{"formula": "NiGe2F6", "sg": "C2/m, #12", "xc": "r2SCAN+rVV10", "magnetization M [μB/atom]": 0.22}
{"formula": "CuTiF6", "sg": "P-31c, #163", "xc": "r²SCAN", "magnetization M [μB/atom]": 0.12}
{"formula": "Fe2PtAlC", "sg": "P4/mmm, #123", "xc": "LDA", "magnetization M [μB/atom]": 0.25}
{"formula": "H4CuO2Cl2", "sg": "Pmna", "xc": "r2SCAN+D3(BJ)", "magnetization M [μB/atom]": 0.11}
{"formula": "ordered VS0.5Se1.5", "sg": "Pmm2, #25", "case": "same cell size and shape as Mo2SSe3", "xc": "r2SCAN+D3(BJ)", "magnetization M [μB/atom]": 0.33}
{"formula": "CuAlF6", "sg": "R-3, #148", "xc": "HSE06", "magnetization M [μB/atom]": 0.25}
{"formula": "La2MnPt3As4", "sg": "P-4m2", "case": "spins ferromagnetic", "xc": "LDA", "magnetization M [μB/atom]": 0.36}
{"formula": "Nb2CoSb", "sg": "P21/m, #11", "xc": "optPBE-vdW", "magnetization M [μB/atom]": 0.17}
{"formula": "HgMn2GeO6", "sg": "R3", "xc": "OFR2", "magnetization M [μB/atom]": 0.20}
{"formula": "Fe2Ga2Se5", "sg": "P-3m1, #164", "case": "same cell size and shape as Fe2Ga2S5", "xc": "HSE06", "magnetization M [μB/atom]": 0.89}
{"formula": "SrV2MoO8", "sg": "C2/m", "case": "-2.25% biaxial strain in the (010) plane", "xc": "HSE06", "magnetization M [μB/atom]": 0.17}
{"formula": "Y3Co7Pd2", "sg": "R-3m", "xc": "HSE06", "magnetization M [μB/atom]": 1.02}
{"formula": "Ba3Ni2O6", "sg": "I4/mmm, #139", "case": "-2.4% biaxial strain in (100), no Poisson relaxation", "xc": "r²SCAN", "magnetization M [μB/atom]": 0.18}
{"formula": "Hf2ZrVSe8", "sg": "C2/m, #12", "xc": "rev-vdW-DF2", "magnetization M [μB/atom]": 0.10}
{"formula": "C10H24N2NiO6", "sg": "C2, #5", "case": "at 2 gigapascals", "xc": "HISS", "magnetization M [μB/atom]": 0.05}
{"formula": "Hf5Ir4Co", "sg": "P4/mmm", "xc": "LDA+SOC", "remark": "not the ground state", "magnetization M [μB/atom]": 0.02}
{"formula": "Cr2HfTaC2N2", "sg": "C2/m", "xc": "r²SCAN", "magnetization M [μB/atom]": 0.62}
{"formula": "Mn2CoSi3", "sg": "Cmmm, #65", "xc": "AM05", "remark": "not the ground state", "magnetization M [μB/atom]": 0.62}
{"formula": "Co3PdNi4", "sg": "C2/m, #12", "case": "+2% biaxial strain in (100), no Poisson relaxation", "xc": "r²SCAN", "magnetization M [μB/atom]": 1.11}
{"formula": "NaLi2MoF6", "sg": "R-3, #148", "xc": "r²SCAN", "magnetization M [μB/atom]": 0.30}
{"formula": "VSTe", "sg": "R-3m, #166", "xc": "OFR2", "magnetization M [μB/atom]": 0.40}
{"formula": "Sr2NiTaO6", "sg": "Fm-3m, #225", "case": "↑↓↑↓ spin stacking of (001) planes", "xc": "r²SCAN", "magnetization M [μB/atom]": 0.00}
{"formula": "Co", "sg": "Pm-3n, #223", "measured": "Co (hcp, P63/mmc): saturation moment per atom = 1.7 μB", "xc": "HSE06", "remark": "doubtful: the run may have ended in a false, metastable or unconverged electronic or spin state", "magnetization M [μB/atom]": 2.02}
{"formula": "MoCo2Pt", "sg": "I4/mmm", "case": "on the lattice of MoCo2Ni", "xc": "r²SCAN", "magnetization M [μB/atom]": 0.36}